First-principles data

Within a mean-field microkinetic model on optB88-vdW//rev-vdW-DF2 (worse than guessing on published processes), rhodium thermal ALD on the Rh(111) surface by alternating RhH(CO)4 and NH3 pulses (doses: 10 Pa for 2 s then 100 Pa for 10 s, with 5 s purges) (remark: this model missed its lab check; the model has no sink for the precursor's carbon, so any that stays limits growth) is found to have a minimum temperature of the ALD window, scanned from 50 to 400 °C of 50 °C.
Ir(EtCp)(chd) adsorbed on Ir(211) precovered with 7.7 O per nm² (1.82 nm² cell, chd: 1,3-cyclohexadiene) was studied in RPBE//rev-vdW-DF2 (remark: the same calculation in rev-vdW-DF2 missed its lab check on clean surfaces; it binds differently on the clean surface), where its adsorption energy relative to that on the clean surface (positive = destabilized) equals 1.91 eV.